{"formula": "Y₃Co₂Zn₄", "sg": "P6̄, no. 174", "xc": "r2SCAN+rVV10", "formation energy per atom [eV/atom]": -0.2}
{"formula": "Ti₂SiMoC₄", "sg": "P3m1, no. 156", "case": "-3% (0001) biaxial strain", "xc": "r2SCAN meta-GGA", "average volume per atom [Å3/atom]": 12}
{"formula": "HfNb₂P", "sg": "Cmcm, no. 63", "case": "at a pressure of 10 GPa", "xc": "MACE-MPA-0 (machine-learned potential)", "average volume per atom [Å3/atom]": 16}
{"formula": "Ca₂Co₃Ag", "sg": "R3̄m, no. 166", "xc": "DFT (PBEsol)", "formation energy per atom [eV/atom]": 0.1}